formula; symmetry; system; functional; WF [eV]
rhombohedral SrCu4As2 (strontium copper arsenide); R-3m, No. 166; (10-11) facet, terminated by Cu over As; DFT (r2SCAN); 3.8
cubic Sr2YbReO6 (strontium ytterbium rhenium oxide); Fm-3m, No. 225; (111) facet, terminated by SrO3 over Re; DFT (r2SCAN); 2.7
C15 LaPt2(110) surface; -; terminated by Pt over LaPt; DFT (r2SCAN); 4.1
hexagonal TiPdGe (titanium palladium germanide); P-62m, No. 189; (10-10) facet, terminated by TiPdGe over Pd; DFT (r2SCAN); 4.4
SmCu4Ag; F-43m; (110) surface, ending in 2 Cu over SmCu2Ag; DFT (r2SCAN); 4.3
rutile NbO2(110) surface; -; terminated by O over Nb2O2; DFT (r2SCAN); 3.9
orthorhombic YGe2 (yttrium germanide); Cmmm, No. 65; (110) facet, terminated by half a layer of Ge over Ge and Ge; DFT (r2SCAN); 4.1
cubic Cr-Al compound Cr3Al(110) surface; Pm-3n, No. 223; terminated by half a layer of Al over 2 Cr; DFT (r2SCAN); 4.1
WAl4; Cm; (010) surface, ending in W over Al; DFT (r2SCAN); 4.4
cubic La-V-Al compound LaV2Al20(111) surface; Fd-3m, No. 227; terminated by 3 Al over 3 Al and 6 Al; DFT (r2SCAN); 4.5
6H-BaRuO3(10-11) surface; -; terminated by Ru over BaO; DFT (r2SCAN); 3.1
Zn3Sb2; C2/m; (100) surface, ending in Zn over Sb; r²SCAN+rVV10; 4.0
Au2NbVS4; P-6m2; (10-11) surface, ending in S over Au, S and S; DFT (r2SCAN); 5.7
hexagonal Sr-Pt compound SrPt5(10-10) surface; P6/mmm, No. 191; terminated by SrPt over Pt; DFT (r2SCAN); 3.3
orthorhombic La-Au compound La2Au(100) surface; Pnma, No. 62; terminated by half a layer of La over La; DFT (r2SCAN); 2.5
monoclinic Hf2Zr2C3 (hafnium zirconium carbide); C2/m, No. 12; (001) facet, terminated by Zr over C; DFT (r2SCAN); 3.1
tetragonal CaCoNiSi2 (calcium cobalt nickel silicide); I-4m2, No. 119; (001) facet, terminated by Ca over Si; DFT (r2SCAN); 2.6
tetragonal Y2NiIr4Si3 (yttrium nickel iridium silicide); P-4m2, No. 115; (100) facet, terminated by YIr2Si2 over YNiIr2Si; DFT (r2SCAN); 4.3
ScCo3Si2; P6/mmm; (11-21) surface, ending in ScCo2Si2 over Co; DFT (r2SCAN); 4.6
cubic Ho-Cu-Cd compound HoCu4Cd(111) surface; F-43m, No. 216; terminated by half a layer of Cd over 3 Cu; DFT (r2SCAN); 3.9
La2MgCo; C2/m; (100) surface, ending in La over La and Co; DFT (r2SCAN); 2.5
tetragonal PrNi2Ge2 (praseodymium nickel germanide); I4/mmm, No. 139; (001) facet, terminated by half a layer of Pr over Ge; DFT (r2SCAN); 2.5
Ti2Ag; I4/mmm; (101) surface, ending in Ti over Ti; DFT (r2SCAN); 3.6
orthorhombic La4As3O4(100) surface; Amm2, No. 38; terminated by LaO over As; DFT (r2SCAN); 1.8
cubic W-Al compound W3Al(100) surface; Pm-3n, No. 223; terminated by W over W2Al; DFT (r2SCAN); 4.2
monoclinic PdAuSe4 (palladium gold selenide); P2/m, No. 10; (100) facet, terminated by Se over Se and PdAu; DFT (r2SCAN); 5.6
cubic La4Ge3 (lanthanum germanide); I-43d, No. 220; (211) facet, terminated by La over La and Ge; DFT (r2SCAN); 2.1
tetragonal Sc-Mg-Ag compound Sc2Mg2Ag(101) surface; I4/mmm, No. 139; terminated by Sc over Sc; DFT (r2SCAN); 3.3
Sc16O15; R-3m; (10-14) surface, ending in Sc8O8 over Sc8O7; DFT (r2SCAN); 2.5
NiAs-type RhBi(0001) surface; P63/mmc, No. 194; terminated by Bi over Rh; DFT (r2SCAN); 4.3
DyRh3B2; P6/mmm; (0001) surface, ending in DyB2 over 3 Rh; DFT (r2SCAN); 2.7
rhombohedral CaSc3(BO3)4(11-20) surface; R32, No. 155; terminated by O over 2 O and Sc; DFT (r2SCAN); 6.6